Q: What does rev-vdW-DF2//r2SCAN+rVV10 give for the reaction AsH3(g) → AsH2* + H* (dissociative adsorption) at the two atoms of one dimer (bare Si and bare Si) on clean Si(001)-(2×1) with a single subsurface Sn dopant atom just under the site (2.36 nm² surface cell) (remark: not checked against measurements; the adsorbed state is at another site)?
A: The binding energy before reaction (negative if bound) is -0.85 eV.

Q: What does transition-state theory on ωB97M-V//r2SCAN+rVV10 give for Hf(NO3)4 adsorbed on a full inhibitor layer of (dimethylamino)trimethylsilane (bound by SiMe3(NMe2) + H* → SiC3H9* + C2H7N; 2.8 per nm²), less one molecule per cell, on a-SiO2 slab with 4.1 surface OH per nm² (1.45 nm² supercell) (remark: not checked against measurements; one patch of a glass that a learned potential made; the slab has a lower form; with estimated vibrations)?
A: The Arrhenius activation energy of molecular desorption at 250 °C is 1.04 eV, the log10 of the rate constant for non-dissociative desorption in s⁻¹ at 150 °C is 7.7, the log10 of the rate constant for non-dissociative desorption in s⁻¹ at 250 °C is 10.1 and the log10 of the rate constant for non-dissociative desorption in s⁻¹ at 350 °C is 11.7.

Task: estimate the LC-ωPBE-D3(BJ)/SMD//B3LYP-D4 with no outer waters result for the reaction of [Ca(H2O)9]²⁺ with C2H6O7P2²⁻ in water to give [Ca(C2H6O7P2)(H2O)5] and 4 H2O (ligand, in any protonation state: 1-hydroxyethane-1,1-diphosphonate) (remark: the same calculation in ωB97M-V/SMD missed its lab check; the method's mean absolute error on like measurements is 8.8 log units).
Answer: base-10 logarithm of the binding constant K at 25 °C 17.3

Task: estimate the r2SCAN+rVV10 result for SiCl4 adsorbed on a bare NiO(100) slab (not dissociated, surface concentration 0.73E14 cm-2) (remark: no Hubbard U).
Answer: shortest Cl_ads–Ni_surf bond distance 2.46 Å, shortest Si_ads–O_surf bond distance 1.65 Å and largest Δd(Si-Cl) on adsorption 0.163 Å

Q: What does HISS give for an O vacancy with added H and F near the interface of amorphous HfO2 on amorphous In2O3 (0.6 Å deep in a-In2O3, measured from interface 1) (remark: one site in one model; one charge is only metastable; the glass itself may hold the carrier; its depth differs with its charge; the same calculation in HSE06 missed its lab check)?
A: The (+2/0) charge transition level above the VBM of amorphous In2O3 is 3.55 eV.

Q: What does PW6B95-D3(BJ)//ωB97X-D3(BJ) give for the gas-phase reaction SiCl(CH3)3 + Si(OOH)(OSiH3)3 → Si(CH3)3(OOSi(OSiH3)3) + HCl (second reactant: a molecular model of a hydroperoxide; surface modeled: silica) (remark: not checked against measurements)?
A: The enthalpy of reaction at 298 K is -5.7 kJ mol⁻¹.

Task: estimate the optB88-vdW//rev-vdW-DF2 result for the elementary step OSiO* → SiO* + O* at the Ni/Si-terminated (111) surface of NiSi (remark: the same calculation in rev-vdW-DF2 missed its lab check; the barrier may be too low, as DFT didn't follow the whole path).
Answer: Ea from the adsorbed reactant 0.45 eV

Q: What does r2SCAN+rVV10//PBE0-D3(BJ) give for the gas-phase reaction AlH(CH3)2 → AlH(CH2) + CH4 (remark: not checked against measurements)?
A: The reaction enthalpy at 298 K is 263.3 kJ mol⁻¹.

Task: estimate the detailed balance with unit sticking on optB88-vdW//rev-vdW-DF2 result for CpH adsorbed on Si-terminated MnP-type RhSi(011) (axes b < a < c) (remark: the same calculation in rev-vdW-DF2 missed its lab check on binding energies).
Answer: log10 of the rate constant for desorption in s⁻¹ at 200 °C 0.6, log10 of the rate constant for desorption in s⁻¹ at 300 °C 3.7 and log10 of the rate constant for desorption in s⁻¹ at 400 °C 5.8

Task: estimate the rev-vdW-DF2 result for the reaction Mo(CH2CHCH2)Cp(CO)2(g) + 5 NH3(g) → Mo(s) + CH2CCH2(g) + 5 HCN(g) + 2 CO(g) + 8 H2(g) (remark: this method missed its lab check, putting depositions too far uphill).
Answer: E_elec(products) − E_elec(reactants) 13.77 eV, reaction Gibbs energy at 200 °C with all gaseous species at partial pressures of 1 bar 5.03 eV, reaction Gibbs energy at 300 °C with all gaseous species at partial pressures of 1 bar 3.64 eV and reaction Gibbs energy at 400 °C with all gaseous species at partial pressures of 1 bar 2.23 eV

Q: What does r2SCAN + Boltzmann transport with a constant mean free path give for LuRe2 intermetallic in P63/mmc (r2SCAN-optimized geometry) (remark: this method missed its lab check; the mean Hall coefficient's sign depends on the scattering that is assumed; the bands' parts of the mean Hall coefficient nearly cancel, so unequal scattering could change even its sign)?
A: The low-field ordinary Hall constant at 295 K for a field applied along the a direction (positive if hole-like) is -1.58 ×10⁻¹⁰ m³/C, the low-field ordinary RH (295 K, H ∥ c) is 1.40 ×10⁻¹⁰ m³/C and the ordinary ⟨RH⟩ (295 K, B → 0, orientation average) is -0.584 ×10⁻¹⁰ m³/C.

Q: What does PW6B95-D3(BJ)//ωB97X-D3(BJ) give for an intermediate of the gas-phase ligand exchange MoOF4 + AlI3 → MoOF3I + AlFI2 (singlet, with both the old and the new bonds, off the path) (remark: not checked against measurements)?
A: The relative enthalpy at 298 K (vs. separated reactants) is -86.1 kJ mol⁻¹.